Q: What does LDA give for an antiparallel bilayer of CdI2-type ZnBr2 on PtSe2 sliding from AbC AcB to AbC BaC stacking (sites lettered from the bottom, anions in capitals, strained to a common lattice) (remark: not checked against measurements)?
A: The peak shear stress τ<sub>max</sub>, sliding from the AbC BaC stacking is 295 MPa.

Task: estimate the HSE06 on r2SCAN geometries result for MgZnO<sub>2</sub> (Pmc2₁) with 12.5% Mo substitution for Zn (2.6×10²¹ cm⁻³) (ordered alloy, periodic array of neutral dopants, at the undoped r2SCAN lattice, site symmetry m, no spin-orbit coupling) (remark: not checked against measurements; the host is distorted throughout the cell; another form is close in energy, and other methods may prefer it; the valence band edge is ill-defined).
Answer: theoretical minority-spin in-gap impurity band centroid above the valence band edge 2.28 eV, theoretical lowest energy of the in-gap impurity band in the minority-spin channel with respect to the valence band edge 1.77 eV, theoretical upper limit of the minority-spin band of impurity gap states above the valence-band maximum (VBM) 2.43 eV, occupation of the minority-spin impurity band in the band gap 100 %, Mo character of the minority-spin in-gap impurity band 3 % and weight of the minority-spin in-gap impurity band on the neighbors of Mo 2 %

Q: What does r2SCAN give for a freestanding 3.07 nm thick membrane with (111) surface orientation, made of Al<sub>3</sub>Sc (Pm-3m, #221) (13 atomic layers, with 3.5 O atoms/nm² adsorbed in an ordered layer on the top face) (remark: not checked against measurements)?
A: The energy of adsorption per oxygen atom from 1/2 O<sub>2</sub>, negative when bound, neglecting zero-point vibrations is -4.84 eV.

Task: estimate the RPBE on r2SCAN+rVV10 geometries result for a shorted capacitor with tetragonal (P42/nmc) Hf<sub>0.5</sub>Zr<sub>0.5</sub>O<sub>2</sub>(100) meeting the terminal Ta plane of TaN(111) at both interfaces (8 cation planes thick, ordered alloy, clamped to the polar phase's lattice, pseudocubic indices, fourfold axis in the plane along the polar phase's long axis, rock-salt TaN strained to fit the film, abrupt single-domain model) (remark: not checked against measurements; some inner layers became distorted; an electrode reconstructed; an electrode reconstructed in the reference capacitor).
Answer: change in the capacitor's total energy on going from the polar film to this phase 23 meV per formula unit

Q: What does LAK on r2SCAN geometries give for a Zn atom (bonded to 4 O and 1 H; to 4 O without the defect; 1.81 Å from the defect) at two interstitial H from a split H2 (charge 0; as one H on metal and a hydroxyl; the metals nearest to either H are Zn at 1.7 Å, Zn at 1.8 Å, Zn at 2.2 Å, In at 2.6 Å and In at 2.8 Å) in amorphous In-Ga-Zn-O (In:Ga:Zn = 2:1:3) (remark: such values missed their lab check; a learned potential made the glass)?
A: The ⁶⁷Zn quadrupole coupling C_Q (eQV_zz/h) is 4.7 MHz.

Task: estimate the LDA result for P42/nmc-phase ZrO<sub>2</sub> whose cation sites are 12.5% Pr and whose O sites are 3.12% vacant, the vacancies compensating the dopant (stress-free, one quasi-random Zr28Pr4O62 cell) (remark: the same calculation in r2SCAN+rVV10 missed its lab check).
Answer: mean static dielectric constant at fixed strain 32.2, lowest principal static κ at fixed strain 26.1, intermediate principal static dielectric constant (strain-clamped) 31.5 and largest principal static ε<sub>r</sub> at constant strain 38.8

Q: What does LAK on r2SCAN geometries give for an O atom (of a hydroxyl; neighbours Ga at 1.96 Å (which has 5 O), Ga at 2.22 Å (5 O), In at 2.29 Å (4 O); H at 0.972 Å; 0.97 Å from the defect) at interstitial H (charge -1; as a hydroxyl; nearest metals Ga at 2.5 Å, Ga at 2.5 Å, Ga at 2.8 Å, In at 2.8 Å and In at 3.0 Å) in amorphous In-Ga-Zn oxide (In:Ga:Zn = 1:2:1) (remark: such values missed their lab check; a learned potential made the glass; it may ionize in a larger cell; metals trap two of the electrons, and in HSE06 such forms are almost never as stable as charge +1; includes a lasting rearrangement of the glass)?
A: The ¹⁷O NMR quadrupolar coupling parameter C_Q is -6.11 MHz and the EFG asymmetry parameter η is 0.54.

Task: estimate the transition-state theory on r2SCAN+rVV10 result for the etch step (*Ge)2(*GeH)GeH + HCl(g) → (*Ge)2GeHCl + *GeH2 (HCl breaking the Ge-Ge dimer bond) on (2×1) Ge(100) with one hydrogen atom chemisorbed on each atom of the surface dimers (1.28 nm² cell) (remark: this method missed its lab check on barriers; a lower path may exist).
Answer: log10 k (k in s⁻¹, reaction from the adsorbed state, 25 °C) -10.4 and log10 k (k in s⁻¹, reaction from the adsorbed state, 250 °C) -0.7